formula & symmetry & functional & result \\
\hline
BaCr2Nb2O11 & C2 & r2SCAN+U & magnetic moment per atom 0.00 μB per atom \\
NiBa$_2$Ge & R3m, rhombohedral & r2SCAN+rVV10 & shear modulus 5.7 GPa; E 15.6 GPa; Poisson's ratio 0.35; calculated density 4.78 g/cc; bulk modulus 16.7 GPa; A^U 12 \\
Zr$_3$Hf$_3$GeSb$_2$ & P$\bar{6}$2m, hexagonal & r²SCAN & real part of the dielectric constant at a wavelength of 633 nm -1.5; imaginary permittivity ε″ at 633 nm 29 \\
GaCrTiC & P$\bar{3}$m1, trigonal & r²SCAN & ρλ product along the least favorable axis 767 ×10⁻¹⁶ Ω m² \\
FeGeOTe & Pbcm, orthorhombic & r2SCAN+rVV10 shifted to the HSE06 gap & theoretical absorption onset energy minus bandgap 0.06 eV; threshold energy for direct absorption of 10 per micrometer 1.24 eV; η$_{max}$ of an ideal 0.5 μm thick solar cell (direct transitions only) 26.1 % \\
Ga$_3$MgSr$_2$Ge$_4$ & P$\bar{4}$m2, tetragonal & r²SCAN & NN Ga–Ge separation 2.53 Å; NN Mg–Ge separation 2.71 Å; NN Sr–Ge separation 3.37 Å \\
C7H6ClNO & P21/c & r2SCAN+rVV10 & conduction-band effective mass along the bc-plane normal 4.5 m_e; effective mass of electrons along the crystallographic b axis 31 m_e; m$_e$* along c 36 m_e \\
paraelectric hexagonal MnYO$_3$ & - & r2SCAN+U & valence-band separation E$_{v1}$ − E$_{v2}$ within the VBM spin channel 0.00 eV \\
CoCa$_3$O$_6$ & C2, monoclinic & r2SCAN+U & magnetic moment per atom 0.30 μB per atom \\
Mg$_5$CaNaKSi$_8$O$_{22}$F$_2$ & C2, monoclinic & r²SCAN & average Bader volume per F atom 15.0 Å^3 \\
orthorhombic Y2IrPtAl4 & Amm2 & r²SCAN & NN Ir–Al separation 2.54 Å; NN Pt–Al separation 2.55 Å; NN Y–Ir separation 2.88 Å; NN Y–Pt separation 2.90 Å \\
AuTa$_4$C$_2$S & P$\bar{6}$m2, hexagonal & r²SCAN & g(E$_F$) 0.28 per eV per atom \\
Ni$_9$V$_2$Sb & P4/mmm, tetragonal & r²SCAN & max. atomic-sphere spin moment m$_s$ 0.58 Bohr magnetons \\
Ca$_5$N$_2$Se$_2$ & C2/m, monoclinic & r²SCAN & electron effective mass at 10° from the c axis 0.26 m_e; effective mass of electrons along the crystallographic b axis 0.43 m_e; electron effective mass at 10° from the normal to the bc plane 0.50 m_e \\
Ce3YN4 & Cmmm & r²SCAN & Ce 5d orbital occupancy per atom 1.6; occupied Ce 5d band center relative to the Fermi level -2.91 eV; Ce 4f orbital occupancy per atom 1.0; occupied Ce 4f band center relative to the Fermi level -1.01 eV; Y 4d orbital occupancy per atom 1.4; occupied Y 4d band center relative to the Fermi level -2.77 eV \\
ZnCo$_3$Hf$_2$ & R$\bar{3}$m, rhombohedral & r²SCAN & reflectivity (450 nm) 57 %; reflectivity (550 nm) 56 %; reflectivity (633 nm) 59 %; reflectivity (650 nm) 59 % \\
Au$_2$Pd$_9$Sb & P4/mmm, tetragonal & r²SCAN & ρλ product along the least favorable axis 17.0 ×10⁻¹⁶ Ω m² \\
RuMnCuO$_6$ & C2/c, monoclinic & r2SCAN+U & E$_f$ -1.17 eV/atom \\
monoclinic NaAg2CeCl8 & P2/m & r2SCAN+rVV10 & effective mass of electrons along the crystallographic b axis 2.6 m_e; effective mass m$_n$* for electrons 18° away from [101] 12 m_e \\
GdSO$_4$Cl & P2$_1$/c, monoclinic & r²SCAN & shear modulus 31.6 GPa; E 81.9 GPa; Poisson's ratio 0.30; calculated density 4.68 g/cc; bulk modulus 63.7 GPa; A^U 1.1 \\
Na2WO4 & Fd-3m & r²SCAN & electron effective mass 8.40 m_e \\
ZnPd$_3$Sr$_2$ & P6$_3$/mmc, hexagonal & r²SCAN & volume-normalized absorption cross section of a small nanosphere in water (400–700 nm) 20 μm²/μm³; volume-normalized absorption cross section of a small nanosphere in water (700–1350 nm) 6.7 μm²/μm³ \\
Fe$_3$TlF$_9$ & Amm2, orthorhombic & r2SCAN+U shifted to the HSE06 gap & a-axis refractive index at 589 nm 1.69; refractive index at 589 nm for light polarized along b 1.79; n (E ∥ c, λ = 589 nm) 1.71 \\
Au$_9$Mn$_2$Mg & P4/mmm, tetragonal & r²SCAN & average Bader volume per Mg atom 5.6 Å^3; average Bader volume per Mn atom 11.3 Å^3; average Bader volume per Au atom 19.8 Å^3 \\
Ca3MnN3 & Cmcm & r²SCAN & average Bader volume per Ca atom 12.9 Å^3; average Bader volume per Mn atom 15.5 Å^3; average Bader volume per N atom 17.4 Å^3 \\
CaSrSi$_2$ & Pmc2$_1$, orthorhombic & r²SCAN & ρλ product along the least favorable axis 68.7 ×10⁻¹⁶ Ω m² \\
Sn$_6$AsTe$_3$Se$_2$ & C2/m, monoclinic & r2SCAN+rVV10 & real part of the dielectric constant at a wavelength of 633 nm -16; imaginary permittivity ε″ at 633 nm 52 \\
Sr2Cu2O5 & Ima2 & HSE06 & theoretical electronic band gap 0.00 eV \\
Hg$_2$MgTl$_3$F$_9$ & P$\bar{3}$m1, trigonal & r²SCAN & average Bader volume per Tl atom 27.6 Å^3; average Bader volume per Mg atom 4.4 Å^3; average Bader volume per Hg atom 16.9 Å^3; average Bader volume per F atom 14.1 Å^3 \\
Au4In3Si & Pmm2 & r²SCAN & Au 5d partial density of states at the Fermi level per eV per Au atom 0.070; In 5s partial density of states at the Fermi level per eV per In atom 0.098; In 5p partial density of states at the Fermi level per eV per In atom 0.27; Si 3p partial density of states at the Fermi level per eV per Si atom 0.46 \\
Bi$_2$In$_6$Co & P$\bar{6}$2m, hexagonal & r2SCAN+rVV10 & absolute local spin moment on Co including SOC 0.94 Bohr magnetons \\
MnKSbI$_6$ & P312, trigonal & r2SCAN+U+rVV10 & volume per atom 41.5 Å³ per atom \\